First-principles data

1. Nb3Mo3CoAg (space group R3): DFT (PBE) formation enthalpy 0.2 eV per atom
2. rock salt titanium(III) nitride (space group Fm-3m, cubic): optB88-vdW formation enthalpy -2.2 eV per atom [experiment: formation enthalpy -338 kJ/mol, or -1.75 eV/atom (cubic, 298 K)]
3. TiPtS4 (titanium platinum sulfide) (space group P2/m, monoclinic): PET-OMAD-S+D3(BJ) (machine-learned potential) formation enthalpy -0.9 eV per atom
4. Rh-Cu-Al compound RhCuAl2 (space group P4/mmm, tetragonal): SevenNet-0 (machine-learned potential) (remark: doubtful: it relaxed to a cell whose proportions differ from the given one's by over 8%) formation enthalpy -0.7 eV per atom
5. In2GaN3 (space group P3m1): DFT-LDA (remark: doubtful: it includes the strain energy of another functional's geometry) formation enthalpy -0.3 eV per atom
6. Hf2AlCsS5O (space group Amm2, orthorhombic): SevenNet-l3i5 (machine-learned potential) formation enthalpy -1.5 eV per atom
7. Ga2InPAs2 (space group P3m1, trigonal): DFT (PBE) (remark: doubtful: it includes the strain energy of another functional's geometry) formation enthalpy -0.3 eV per atom
8. ZnCu2GeTe4 (space group I-42m, tetragonal): PET-OMat-S (machine-learned potential) formation enthalpy -0.2 eV per atom
9. Mg3Zn5O8 (space group P3m1): DFT (PBE) (remark: doubtful: it includes the strain energy of another functional's geometry) formation enthalpy -1.8 eV per atom
10. B5As2Sb3 (space group R3m, rhombohedral): DFT (PBE) formation enthalpy 0.3 eV per atom
11. Ga3As2Sb (space group Pm, monoclinic): DFT (PBE) formation enthalpy -0.3 eV per atom
12. YGa2N3 (yttrium gallium nitride) (space group P-3m1, trigonal): PET-MAD-S 1.6 (machine-learned potential) formation enthalpy -0.7 eV per atom
13. Ca2LuNi3O7 (space group Pmmm): PBE+U formation enthalpy -2.2 eV per atom
14. SnPtS4 (space group C2/m): optB88-vdW formation enthalpy -0.6 eV per atom
15. Gd2Ru3Ga9 (space group Cmcm): PBE+U formation enthalpy -0.5 eV per atom
16. MnCuP (manganese copper phosphide) (space group P-62m, hexagonal): MACE-MPA-0 (machine-learned potential) formation enthalpy -0.2 eV per atom
17. Co-Ni-Cu compound CoNiCu (space group C2, monoclinic): DFT (PBE) (remark: doubtful: it includes the strain energy of another functional's geometry) formation enthalpy 0.1 eV per atom
18. PbCaZr2O6 (lead calcium zirconium oxide) (space group P4/mmm, tetragonal): DFT (PBE) formation enthalpy -2.8 eV per atom
19. GeScGaSe4 (space group I-4m2): DFT (PBE) (remark: doubtful: it includes the strain energy of another functional's geometry) formation enthalpy -0.7 eV per atom
20. Na2H2OTe (space group Pm, monoclinic): DFT-LDA formation enthalpy -0.9 eV per atom
21. KLiGe2 (potassium lithium germanide) (space group Imm2, orthorhombic): DFT (PBE) (remark: doubtful: it includes the strain energy of another functional's geometry) formation enthalpy 0.1 eV per atom
22. Ta3NbC4 (tantalum niobium carbide) (space group Pm-3m, cubic): PET-OMat-S (machine-learned potential) formation enthalpy -0.6 eV per atom
23. lead(II) zirconate (space group P4mm, tetragonal): DFT-LDA formation enthalpy -2.8 eV per atom
24. W-Mo-Pt-Ag compound W3Mo3PtAg (space group Pmmm, orthorhombic): r2SCAN meta-GGA formation enthalpy 0.2 eV per atom